Computed values

With PBEsol on r²SCAN+rVV10 geometries, we obtain for a slab model of the monoclinic ZrO2 (-111) surface (P21/c, free-standing, 6 cation layers) (with 2 H2O taken up on each face, doped with 1 Si for Zr per 44 Å² cell, dopants in the second cation layer) (remark: the same calculation in r2SCAN+rVV10 missed its lab check) a seg. energy vs. mid-slab position (negative = favourable) of -0.478 eV per Si.